Simulation summary

orthorhombic Th₂B₂C₃ (Pnnm)
functional: r2SCAN
occupied C 2p band centre relative to EF: -3.29 eV

tetragonal ordered LaTe₀.₈S₀.₂ (I4/mmm)
functional: r2SCAN+rVV10
occupied Te 5p band centre relative to EF: -3.94 eV
S 3p orbital occupancy per atom: 4.6
occupied S 3p band centre relative to EF: -4.52 eV

Ba8Si6Bi (Pbcn)
functional: r2SCAN
occupied Bi 6p band centre relative to EF: -1.92 eV

BaYbPBr (R3m)
functional: r2SCAN+rVV10
occupied P 3p band centre relative to EF: -2.22 eV
Br 4p orbital occupancy per atom: 5.5
occupied Br 4p band centre relative to EF: -5.88 eV

trigonal NpPtPH (P3m1)
functional: r2SCAN
occupied P 3p band centre relative to EF: -3.85 eV
H 1s orbital occupancy per atom: 1.0
occupied H 1s band centre relative to EF: -6.47 eV

trigonal InV₂Cl₆ (P3̄1m)
functional: r2SCAN+U+rVV10
occupied Cl 3p band centre relative to EF: -4.13 eV

cubic K₂YbCuCl₆ (Fm3̄m)
functional: r2SCAN+rVV10
occupied Cu 3d band centre relative to EF: -1.34 eV
Cl 3p orbital occupancy per atom: 5.6
occupied Cl 3p band centre relative to EF: -3.46 eV

Zr2Ti4C3Sb3 (C2/c)
functional: r2SCAN
occupied Sb 5s band centre relative to EF: -10.07 eV
Sb 5p orbital occupancy per atom: 3.5
occupied Sb 5p band centre relative to EF: -3.78 eV

tetragonal EuPdCuP₂ (I4̄m2)
functional: r2SCAN
occupied Cu 3d band centre relative to EF: -3.48 eV
P 3p orbital occupancy per atom: 3.7
occupied P 3p band centre relative to EF: -4.57 eV

tetragonal La₂ZnSnBi₃ (P4̄m2)
functional: r2SCAN+rVV10
occupied Sn 5s band centre relative to EF: -6.63 eV
Sn 5p orbital occupancy per atom: 2.5
occupied Sn 5p band centre relative to EF: -1.84 eV
Bi 6s orbital occupancy per atom: 1.7
occupied Bi 6s band centre relative to EF: -10.77 eV
Bi 6p orbital occupancy per atom: 3.6

monoclinic Y₄BiSbSe₂ (P2/m)
functional: r2SCAN+rVV10
occupied Sb 5s band centre relative to EF: -9.92 eV
Sb 5p orbital occupancy per atom: 3.9
occupied Sb 5p band centre relative to EF: -2.98 eV
Se 4p orbital occupancy per atom: 4.6
occupied Se 4p band centre relative to EF: -5.09 eV

rhombohedral KAmS₂ (R3̄m)
functional: r2SCAN+rVV10
occupied S 3p band centre relative to EF: -2.57 eV